Formula	Symmetry	System	Functional	Result
Mn4HgO5	No. 87	spin-restricted	mBEEF	N(E) within ~0.4 eV of E_F 1.182 states/eV per atom; energy difference ΔE with respect to the ferromagnetically initialised state 2414 meV per Mn atom
BaSrZn2Si2	P-6m2	-	PBEsol	N(E) within ~0.4 eV of E_F 0.432 states/eV per atom